Relaxed structures from a DFT study of these cases:
- an O vacancy with added N near the interface of amorphous HfO2 on amorphous Al2O3
- an O vacancy near the interface of amorphous HfO2 on amorphous Al2O3

They can include metastable forms and reference structures, such as a clean host or a free molecule. Learned potentials proposed many of the starting structures, and made any amorphous part.

A periodic cell (Al52Hf40NO157, charge +4, net moment 1 μB), relaxed in r2SCAN:
250
Lattice="11 0 0 0 11 0 0 0 23.3476" pbc="T T T"
Al 3.337 7.17 0.048
O 0.782 4.5 0.143
Hf 0.094 6.539 0.235
Hf 1.231 9.471 0.335
Hf 4.72 2.263 0.441
O 9.699 3.097 0.515
O 2.469 0.135 0.6
O 3.785 5.462 0.566
O 7.135 7.286 0.597
Hf 8.203 1.853 0.812
Hf 4.534 10.008 1.04
Hf 8.124 8.94 1.103
O 1.82 7.605 1.197
O 10.121 8.231 1.158
O 4.439 7.839 1.375
O 7.533 5.01 1.53
O 8.618 10.993 1.485
O 0.971 1.892 1.668
Hf 5.444 5.795 1.769
O 6.354 9.813 1.791
O 5.114 3.742 1.932
O 4.46 1.115 2.031
O 10.252 5.654 2.024
Hf 0.08 3.725 2.102
O 0.969 9.815 2.378
O 7.119 1.803 2.663
Hf 2.316 0.666 2.755
O 1.753 4.356 2.848
O 3.538 9.914 2.85
Hf 2.983 7.972 3.079
Hf 10.767 8.243 3.134
O 8.48 9.047 3.167
Hf 8.488 5.293 3.266
Hf 7.407 10.903 3.313
O 4.05 6.31 3.413
O 6.664 6.497 3.441
O 9.568 3.504 3.527
Hf 5.242 2.594 3.632
O 1.308 7.071 3.617
O 3.407 1.816 4.093
O 9.454 6.972 4.172
O 7.104 4.054 4.326
O 1.173 0.839 4.41
Hf 2.542 5.121 4.417
O 8.91 0.563 4.514
O 4.467 4.193 4.525
Hf 7.461 8.002 4.697
O 6.324 9.813 4.69
O 10.817 9.11 4.946
Hf 8.384 2.543 5.012
O 6.397 1.659 5.2
Hf 5.739 5.608 5.345
O 3.111 8.272 5.265
Hf 10.7 0.069 5.454
O 1.768 3.547 5.467
O 7.766 6.165 5.739
O 5.7 7.621 5.75
O 1.247 6.094 5.875
Hf 2.502 1.65 6.01
Hf 4.672 9.374 5.997
O 4.073 0.289 6.103
O 10.244 2.061 6.143
Hf 10.318 7.247 6.135
O 8.564 8.722 6.191
O 10.02 5.179 6.265
O 3.837 5.694 6.465
O 4.149 2.793 6.749
O 1.339 0.047 6.831
O 8.143 3.222 6.896
Hf 0.703 4.266 6.994
Hf 2.55 7.229 7.042
Hf 5.585 1.365 7.126
O 6.204 5.05 7.281
O 0.768 8.227 7.326
O 9.836 10.691 7.431
Hf 8.284 5.157 7.473
O 7.636 0.889 7.621
Hf 7.873 9.9 7.623
O 5.826 10.161 7.615
O 1.63 2.533 7.833
O 9.355 7.029 7.92
O 3.647 8.772 7.861
Hf 9.405 1.82 8.03
Hf 4.495 4.34 8.02
O 1.819 5.478 8.282
O 10.193 3.816 8.39
Hf 0.577 9.999 8.376
O 5.852 2.835 8.665
O 3.974 1.002 8.774
O 10.958 0.897 9.405
O 8.361 9.378 9.439
Hf 4.247 10.074 9.424
O 4.252 5.92 9.472
O 8.322 5.412 9.587
Hf 2.006 1.749 9.688
O 3.459 3.484 9.698
O 2.071 10.476 9.68
Hf 9.384 7.431 9.895
O 0.01 8.676 9.927
O 8.881 2.267 9.971
O 5.732 8.617 10.036
Hf 2.354 5.29 10.204
Hf 5.071 2.102 10.345
Hf 9.7 4.121 10.287
O 5.82 0.178 10.395
O 1.006 3.749 10.473
O 2.28 7.282 10.492
O 10.492 6.034 10.935
Hf 4.437 7.361 10.892
Hf 7.171 9.78 11.101
O 3.43 1.381 11.244
O 3.598 9.227 11.233
Hf 10.06 1.032 11.352
Hf 1.473 9.047 11.41
O 8.292 7.9 11.497
O 1.066 1.548 11.749
O 8.148 0.415 11.874
O 5.204 3.659 11.921
N 6.395 2.905 11.972
O 10.074 3.1 12.07
O 5.918 6.621 12.139
O 10.843 10.214 12.061
Al 0.861 3.337 12.235
O 3.446 5.783 12.213
Al 10.673 6.269 12.684
Al 2.632 1.265 12.822
Al 5.124 5.231 12.884
Al 7.385 7.312 12.925
O 0.933 7.558 12.877
O 6.406 2.156 13.035
O 0.847 4.988 13.048
O 6.781 9.126 12.978
O 2.026 10.421 13.171
O 8.968 6.051 13.33
O 2.223 2.997 13.374
Al 8.044 1.315 13.488
Al 2.392 6.629 13.53
O 9.822 0.897 13.637
O 4.087 0.69 13.818
Al 0.256 10.716 13.833
O 6.608 4.694 13.899
O 3.439 8.088 13.948
Al 8.318 4.585 14.205
Al 3.445 9.954 14.238
O 8.593 2.859 14.341
O 4.552 5.761 14.538
O 6.963 0.409 14.595
Al 1.601 4.094 14.727
Al 6.797 9.618 14.675
Al 5.4 1.289 14.82
O 6.777 7.377 14.751
O 0.873 1.216 14.857
Al 10.242 2.182 14.926
Al 4.826 7.528 15.016
O 2.062 5.829 15.113
O 5.082 9.446 15.222
O 10.749 9.694 15.189
O 10.84 3.9 15.265
Al 5.596 4.625 15.361
O 5.263 2.925 15.519
O 8.197 9.204 15.68
O 2.874 10.603 15.798
O 8.406 5.254 15.884
O 2.375 3.128 16.024
Al 8.198 7.376 15.982
Al 2.166 1.251 16.07
O 9.999 7.102 16.128
O 9.643 1.247 16.313
Al 9.317 10.438 16.37
Al 10.275 5.225 16.452
Al 0.081 8.493 16.469
O 5.174 0.779 16.649
O 4.343 7.36 16.711
Al 2.306 6.259 16.857
Al 4.291 10.221 16.925
O 5.956 4.957 17.05
O 1.642 7.934 17.144
Al 5.522 2.401 17.232
O 0.742 5.521 17.37
O 7.256 2.83 17.458
Al 7.718 4.657 17.464
Al 8.572 1.678 17.62
O 7.397 7.211 17.565
O 10.36 9.703 17.627
O 8.029 0.01 17.654
O 2.573 1.485 17.762
Al 2.58 3.334 17.8
O 9.589 4.361 17.925
O 3.244 5.14 17.902
Al 5.65 7.672 17.864
O 5.615 9.441 17.969
O 3.046 10.045 18.246
O 4.449 3.114 18.468
Al 4.931 4.998 18.542
Al 2.15 8.646 18.698
Al 7.005 10.185 18.783
O 1.193 3.521 18.932
Al 0.216 5.049 19.055
O 9.203 2.064 19.186
O 7.69 5.136 19.182
O 5.365 6.626 19.234
Al 10.719 10.367 19.24
Al 2.706 0.481 19.299
Al 8.063 6.955 19.353
O 0.879 0.625 19.548
O 9.79 6.86 19.519
O 7.702 8.806 19.597
Al 8.88 3.838 19.656
O 0.713 8.988 19.674
O 1.18 6.258 19.968
O 3.099 7.919 19.965
O 6.729 0.447 20.076
Al 1.008 2.299 20.204
O 2.762 1.988 20.309
O 5.378 4.445 20.293
Al 3.991 3.199 20.439
O 9.467 10.769 20.392
Al 0.061 7.557 20.468
Al 8.303 1.284 20.562
O 10.342 4.237 20.556
O 3.809 10.65 20.575
Al 2.732 6.316 20.816
O 7.883 3.05 20.914
Al 5.744 6.099 21.033
O 7.331 6.94 21.117
O 3.02 4.535 21.156
Al 4.013 8.894 21.169
Al 5.324 0.296 21.278
Al 7.29 8.685 21.311
O 5.103 2.236 21.443
O 5.709 9.377 21.533
Al 6.412 3.488 21.676
O 4.354 6.981 21.76
O 0.498 2.399 21.917
Al 9.604 10.633 22.141
O 0.133 8.1 22.178
O 8.527 1.007 22.328
Al 10.425 3.867 22.352
O 6.362 5.09 22.47
O 1.972 6.348 22.456
O 8.463 9.311 22.468
O 9.493 5.557 22.709
O 3.155 8.978 22.806
Al 2.542 4.556 22.933
O 0.148 10.958 22.887
O 5.197 0.368 23.058
Al 7.809 5.788 23.247
Al 1.373 1.523 23.28
O 6.65 2.708 23.317
O 2.851 2.782 23.25

A periodic cell (Al52Hf40NO157, charge +5), relaxed in r2SCAN:
250
Lattice="11 0 0 0 11 0 0 0 23.3476" pbc="T T T"
O 0.783 4.505 0.145
Al 3.337 7.174 0.053
Hf 0.096 6.544 0.237
Hf 1.238 9.48 0.334
Hf 4.718 2.257 0.436
O 9.698 3.108 0.52
O 2.476 0.143 0.596
O 3.783 5.468 0.571
O 7.135 7.287 0.594
Hf 8.204 1.862 0.813
Hf 4.541 10.009 1.044
Hf 8.128 8.94 1.103
O 1.819 7.615 1.204
O 10.123 8.234 1.156
O 4.444 7.838 1.377
O 7.544 5.011 1.529
O 8.617 10.997 1.479
O 0.971 1.894 1.665
Hf 5.459 5.796 1.752
O 6.359 9.811 1.796
O 5.118 3.743 1.923
O 4.47 1.114 2.031
O 10.263 5.664 2.027
Hf 0.086 3.727 2.099
O 0.968 9.831 2.372
Hf 2.319 0.666 2.749
O 7.134 1.812 2.666
O 1.766 4.349 2.842
O 3.54 9.912 2.849
Hf 3.005 7.966 3.078
Hf 10.791 8.24 3.119
O 8.494 9.058 3.163
Hf 8.498 5.303 3.266
Hf 7.418 10.909 3.304
O 4.075 6.307 3.428
O 6.673 6.508 3.423
O 9.578 3.514 3.529
Hf 5.249 2.596 3.616
O 1.33 7.067 3.622
O 3.418 1.807 4.094
O 9.473 6.985 4.164
O 7.104 4.054 4.314
O 1.181 0.846 4.407
Hf 2.55 5.114 4.409
O 8.922 0.568 4.51
O 4.468 4.182 4.525
Hf 7.477 8.008 4.683
O 6.329 9.818 4.682
O 10.845 9.11 4.936
Hf 8.399 2.548 4.994
O 6.408 1.658 5.184
Hf 5.744 5.611 5.31
O 3.134 8.277 5.263
Hf 10.71 0.067 5.442
O 1.777 3.549 5.476
O 7.781 6.16 5.695
O 5.724 7.621 5.754
O 1.261 6.093 5.876
Hf 2.511 1.65 5.999
Hf 4.702 9.372 5.984
O 4.088 0.286 6.116
O 10.269 2.068 6.135
Hf 10.351 7.262 6.115
O 8.581 8.744 6.165
O 10.041 5.187 6.256
O 3.853 5.694 6.459
O 4.16 2.785 6.75
O 1.359 0.048 6.824
O 8.164 3.225 6.88
Hf 0.709 4.266 7.001
Hf 2.57 7.23 7.016
Hf 5.613 1.365 7.081
O 6.221 5.048 7.25
O 0.797 8.237 7.317
Hf 8.302 5.172 7.429
O 9.861 10.695 7.428
O 7.658 0.885 7.588
Hf 7.901 9.901 7.611
O 5.847 10.155 7.619
O 1.644 2.533 7.845
O 9.373 7.071 7.886
O 3.668 8.757 7.867
Hf 9.425 1.827 8.008
Hf 4.52 4.343 7.996
O 1.845 5.479 8.283
O 10.195 3.823 8.411
Hf 0.604 10.003 8.362
O 5.876 2.826 8.636
O 3.994 0.994 8.798
O 10.983 0.898 9.407
O 8.4 9.407 9.444
Hf 4.258 10.041 9.397
O 8.339 5.468 9.512
O 4.294 5.914 9.494
Hf 2.019 1.761 9.692
O 3.504 3.484 9.691
O 2.095 10.477 9.681
Hf 9.403 7.424 9.869
O 0.047 8.656 9.919
O 8.891 2.231 9.955
O 5.761 8.612 10.063
Hf 2.385 5.266 10.185
Hf 5.091 2.028 10.286
Hf 9.636 4.113 10.303
O 5.838 0.159 10.394
O 1.044 3.735 10.475
O 2.301 7.247 10.551
Hf 4.452 7.352 10.911
O 10.454 6.01 10.951
Hf 7.199 9.774 11.081
O 3.609 9.22 11.218
Hf 10.086 1.029 11.328
O 3.459 1.451 11.279
N 6.644 3.413 11.342
Hf 1.479 9.032 11.399
O 8.308 7.903 11.476
O 7.552 4.165 11.551
O 1.082 1.528 11.751
O 5.438 3.764 11.774
O 8.092 0.514 11.894
O 10.109 3.055 12.062
O 10.836 10.202 12.061
Al 0.877 3.333 12.225
O 5.935 6.65 12.188
O 3.48 5.755 12.258
Al 10.659 6.26 12.692
Al 2.63 1.272 12.83
Al 7.428 7.336 12.926
O 0.924 7.552 12.887
Al 5.136 5.291 12.951
O 6.846 9.149 12.972
O 0.832 4.977 13.056
O 2.034 10.416 13.176
O 8.935 6.055 13.347
O 2.222 2.998 13.386
Al 8.138 1.247 13.52
Al 2.385 6.633 13.539
O 9.85 0.853 13.664
O 4.093 0.713 13.817
Al 0.275 10.684 13.84
O 6.523 4.578 13.943
O 3.45 8.09 13.959
O 8.536 2.835 14.244
Al 8.258 4.576 14.196
Al 3.444 9.952 14.24
O 6.857 0.505 14.473
O 4.55 5.778 14.6
Al 6.79 9.665 14.641
Al 1.572 4.095 14.726
O 6.781 7.384 14.745
O 0.873 1.204 14.87
Al 10.251 2.175 14.917
Al 5.289 1.183 14.996
Al 4.843 7.545 15.037
O 2.042 5.826 15.115
O 10.799 3.887 15.249
O 5.097 9.496 15.201
O 10.754 9.681 15.204
Al 5.521 4.573 15.413
O 5.21 2.863 15.567
O 8.173 9.265 15.659
O 2.906 10.626 15.807
O 8.373 5.21 15.876
O 2.336 3.134 16.038
Al 8.172 7.416 15.982
Al 2.144 1.255 16.096
O 9.956 7.102 16.128
O 9.602 1.263 16.291
Al 10.223 5.206 16.45
Al 9.324 10.447 16.389
Al 0.06 8.476 16.485
O 4.364 7.448 16.726
O 5.182 0.738 16.762
Al 2.241 6.239 16.863
Al 4.27 10.172 16.984
O 5.927 4.936 17.075
O 1.622 7.919 17.154
Al 5.508 2.388 17.308
O 0.691 5.51 17.365
O 7.236 2.819 17.482
Al 7.694 4.649 17.473
Al 8.569 1.686 17.639
O 7.393 7.216 17.564
O 10.351 9.698 17.637
O 8.034 0.014 17.664
O 2.573 1.489 17.776
Al 2.558 3.339 17.815
O 9.551 4.336 17.918
O 3.228 5.152 17.885
Al 5.658 7.683 17.896
O 5.616 9.445 18.015
O 3.003 10.036 18.26
O 4.416 3.126 18.499
Al 4.905 5.007 18.567
Al 2.128 8.627 18.716
Al 7.017 10.189 18.806
O 1.174 3.532 18.938
Al 0.19 5.064 19.07
O 9.21 2.064 19.199
O 7.677 5.139 19.186
O 5.355 6.627 19.248
Al 2.69 0.48 19.319
Al 10.708 10.365 19.254
Al 8.07 6.947 19.361
O 0.864 0.629 19.546
O 9.802 6.826 19.507
O 7.721 8.798 19.601
Al 8.866 3.838 19.662
O 0.694 8.982 19.682
O 1.186 6.266 19.96
O 3.096 7.922 19.976
O 6.73 0.456 20.08
Al 0.987 2.304 20.207
O 2.74 1.989 20.324
O 5.366 4.448 20.309
O 9.456 10.768 20.398
Al 3.971 3.198 20.461
Al 0.053 7.548 20.477
Al 8.303 1.288 20.574
O 10.329 4.242 20.558
O 3.808 10.653 20.574
Al 2.729 6.322 20.827
O 7.869 3.051 20.911
Al 5.743 6.101 21.047
O 7.336 6.936 21.121
O 3.007 4.542 21.161
Al 4.015 8.897 21.173
Al 5.324 0.296 21.279
Al 7.295 8.682 21.316
O 5.095 2.234 21.447
O 5.714 9.377 21.519
Al 6.403 3.491 21.682
O 4.354 6.984 21.768
O 0.486 2.405 21.92
Al 9.604 10.637 22.149
O 0.126 8.099 22.178
O 8.534 1.016 22.333
Al 10.423 3.873 22.357
O 6.359 5.093 22.483
O 1.97 6.357 22.462
O 8.463 9.314 22.47
O 9.498 5.562 22.708
O 3.16 8.982 22.811
Al 2.541 4.561 22.941
O 0.154 10.961 22.88
O 5.203 0.363 23.057
O 2.85 2.786 23.247
Al 7.816 5.79 23.247
Al 1.372 1.528 23.277
O 6.647 2.707 23.316

A periodic cell (Al52Hf40NO157, charge +5), relaxed in r2SCAN:
250
Lattice="11 0 0 0 11 0 0 0 23.3476" pbc="T T T"
Al 3.337 7.174 0.05
O 0.78 4.505 0.143
Hf 0.092 6.544 0.237
Hf 1.237 9.479 0.334
Hf 4.715 2.26 0.438
O 9.696 3.103 0.519
O 2.475 0.141 0.598
O 3.784 5.465 0.566
O 7.136 7.285 0.603
Hf 8.202 1.859 0.816
Hf 4.541 10.01 1.045
Hf 8.126 8.939 1.104
O 1.819 7.612 1.201
O 10.121 8.234 1.157
O 4.442 7.84 1.376
O 7.534 5.005 1.534
O 8.617 10.995 1.487
O 0.974 1.892 1.666
Hf 5.446 5.795 1.767
O 6.358 9.811 1.804
O 5.113 3.741 1.931
O 4.467 1.113 2.03
O 10.254 5.653 2.024
Hf 0.085 3.723 2.096
O 0.971 9.828 2.375
Hf 2.326 0.667 2.75
O 7.132 1.806 2.673
O 1.764 4.348 2.843
O 3.542 9.911 2.855
Hf 2.988 7.968 3.075
Hf 10.775 8.253 3.127
O 8.492 9.047 3.169
Hf 8.497 5.29 3.264
Hf 7.421 10.902 3.313
O 4.056 6.303 3.411
O 6.67 6.491 3.447
O 9.578 3.5 3.524
Hf 5.26 2.595 3.624
O 1.31 7.077 3.622
O 3.435 1.799 4.103
O 9.465 6.972 4.166
O 7.111 4.044 4.327
O 1.193 0.845 4.41
Hf 2.561 5.106 4.404
O 8.927 0.56 4.518
O 4.481 4.187 4.532
Hf 7.48 7.989 4.693
O 6.348 9.806 4.705
O 10.834 9.11 4.945
Hf 8.405 2.541 5.001
O 6.416 1.647 5.198
O 3.136 8.261 5.264
Hf 10.722 0.068 5.445
Hf 5.757 5.596 5.354
O 1.797 3.534 5.468
O 7.786 6.147 5.732
O 5.725 7.611 5.768
O 1.271 6.076 5.869
Hf 2.53 1.644 6.005
Hf 4.697 9.363 5.985
O 4.098 0.283 6.135
O 10.273 2.062 6.145
Hf 10.352 7.23 6.113
O 10.042 5.152 6.234
O 8.595 8.693 6.189
O 3.865 5.676 6.492
O 1.368 0.046 6.825
O 4.184 2.784 6.771
O 8.158 3.204 6.892
Hf 0.718 4.251 6.981
Hf 2.574 7.212 7.025
Hf 5.626 1.361 7.106
O 6.238 5.033 7.291
O 0.796 8.222 7.314
O 9.862 10.681 7.426
Hf 8.316 5.143 7.458
O 7.66 0.871 7.61
Hf 7.896 9.884 7.593
O 5.843 10.149 7.621
O 1.67 2.532 7.847
O 9.412 6.989 7.905
O 3.657 8.758 7.858
Hf 9.419 1.812 8.017
Hf 4.542 4.323 8.041
O 1.806 5.482 8.287
O 10.211 3.805 8.385
Hf 0.611 9.99 8.355
O 5.893 2.804 8.696
O 4.003 1.005 8.829
O 10.984 0.9 9.392
O 8.389 9.326 9.397
Hf 4.266 10.04 9.386
O 4.258 5.924 9.473
O 8.344 5.402 9.579
Hf 2.042 1.76 9.692
O 3.505 3.489 9.731
O 2.097 10.482 9.679
Hf 9.426 7.409 9.87
O 0.046 8.668 9.922
O 8.873 2.261 9.962
O 5.747 8.588 10.009
Hf 2.361 5.281 10.182
Hf 5.113 2.01 10.346
Hf 9.717 4.109 10.277
O 5.854 0.134 10.387
O 1.028 3.733 10.472
O 2.299 7.262 10.543
O 10.513 6.016 10.936
Hf 4.447 7.363 10.885
Hf 7.214 9.722 11.054
O 3.622 9.23 11.213
Hf 10.11 1.004 11.306
O 3.47 1.456 11.301
Hf 1.492 9.043 11.406
O 8.326 7.881 11.476
O 5.607 3.938 11.588
O 1.093 1.533 11.746
O 8.216 0.333 11.818
O 10.089 3.055 12.048
N 6.771 3.514 12.011
O 10.866 10.2 12.063
O 6.703 2.281 12.198
Al 0.867 3.326 12.23
O 3.47 5.761 12.248
O 5.928 6.697 12.179
Al 10.669 6.259 12.685
Al 2.624 1.276 12.843
Al 5.116 5.351 12.925
Al 7.431 7.343 12.93
O 0.934 7.55 12.89
O 6.844 9.138 12.959
O 0.818 4.964 13.058
O 2.038 10.427 13.178
O 8.935 6.04 13.316
Al 8.082 1.33 13.363
O 2.219 3.003 13.385
O 9.815 0.888 13.626
Al 2.398 6.653 13.552
O 4.084 0.729 13.827
Al 0.254 10.709 13.832
O 6.509 4.621 13.917
O 3.456 8.107 13.96
O 8.53 2.861 14.246
Al 8.266 4.592 14.197
Al 3.447 9.968 14.24
O 6.868 0.537 14.404
O 4.547 5.808 14.585
Al 6.804 9.722 14.606
Al 1.557 4.098 14.722
O 6.793 7.363 14.739
O 0.855 1.214 14.853
Al 10.206 2.186 14.896
Al 5.31 1.207 14.967
Al 4.863 7.579 15.03
O 2.038 5.829 15.112
O 10.788 3.895 15.25
O 5.116 9.518 15.18
O 10.738 9.698 15.193
Al 5.505 4.601 15.408
O 5.224 2.887 15.541
O 8.158 9.284 15.648
O 2.899 10.627 15.807
O 8.363 5.219 15.873
O 2.33 3.138 16.03
Al 8.164 7.442 15.981
Al 2.131 1.258 16.084
O 9.947 7.116 16.116
O 9.603 1.276 16.291
Al 10.212 5.213 16.446
Al 9.316 10.466 16.375
Al 0.052 8.492 16.473
O 5.188 0.756 16.733
O 4.379 7.476 16.715
Al 2.222 6.244 16.859
Al 4.273 10.19 16.976
O 5.92 4.95 17.068
O 1.615 7.93 17.144
Al 5.506 2.405 17.288
O 0.676 5.521 17.363
O 7.232 2.832 17.477
Al 7.687 4.659 17.47
Al 8.568 1.7 17.633
O 7.391 7.231 17.565
O 10.342 9.711 17.627
O 8.029 0.029 17.658
O 2.567 1.492 17.765
Al 2.554 3.341 17.807
O 9.543 4.344 17.916
O 3.221 5.164 17.873
Al 5.658 7.703 17.897
O 5.615 9.467 18.014
O 3.007 10.043 18.256
O 4.412 3.135 18.482
Al 4.896 5.019 18.56
Al 2.126 8.635 18.708
Al 7.019 10.204 18.803
O 1.17 3.539 18.931
Al 0.183 5.071 19.068
O 9.204 2.072 19.197
O 7.67 5.149 19.184
O 5.349 6.638 19.241
Al 10.703 10.373 19.245
Al 2.687 0.486 19.312
Al 8.067 6.956 19.359
O 0.861 0.635 19.541
O 9.798 6.83 19.507
O 7.72 8.811 19.598
Al 8.86 3.846 19.661
O 0.688 8.988 19.671
O 1.183 6.27 19.957
O 3.088 7.929 19.974
O 6.729 0.463 20.084
Al 0.984 2.311 20.202
O 2.739 1.998 20.312
O 5.361 4.454 20.3
O 9.455 10.775 20.396
Al 3.97 3.205 20.456
Al 0.052 7.555 20.473
Al 8.302 1.295 20.574
O 10.326 4.245 20.556
O 3.802 10.661 20.574
Al 2.725 6.327 20.825
O 7.868 3.056 20.913
Al 5.741 6.106 21.041
O 7.329 6.947 21.114
O 3.003 4.545 21.157
Al 4.009 8.903 21.171
Al 5.32 0.301 21.279
Al 7.291 8.691 21.312
O 5.09 2.241 21.447
O 5.708 9.383 21.517
Al 6.401 3.494 21.682
O 4.35 6.987 21.763
O 0.485 2.406 21.917
Al 9.603 10.639 22.146
O 0.125 8.101 22.177
O 8.532 1.017 22.335
Al 10.419 3.873 22.355
O 6.361 5.097 22.474
O 1.967 6.357 22.461
O 8.459 9.318 22.471
O 9.492 5.561 22.71
O 3.158 8.983 22.809
Al 2.538 4.561 22.937
O 0.153 10.962 22.881
O 5.203 0.366 23.058
O 2.847 2.787 23.246
Al 1.37 1.527 23.276
O 6.645 2.709 23.319
Al 7.811 5.786 23.255
